DFT results

compound & case & theory & highest occupied level of the slab relative to the vacuum level after the reaction and removal of any gaseous product [eV] & energy of the slab's lowest unoccupied state relative to the vacuum level after reaction and removal of any gas-phase product [eV] & outward dipole moment change Δμ per cell after the reaction step, relative to the surface before it, excluding any gas-phase product [e Å] \\
\hline
α-cristobalite SiO$_{2}$(101) at a hydroxyl coverage of 4.9 nm⁻² (one OH per silanol Si) & reaction O-InMe2* + tBuOH → O-InMe(OtBu)* + CH4 (co-reactant's ligand exchange; following O-H* + InMe3 → O-InMe2* + CH4; the grafted In is bonded to one O and one OH of the surface), 1.63 nm² cell & r²SCAN+rVV10 & -6.38 & -1.36 & 0.24 \\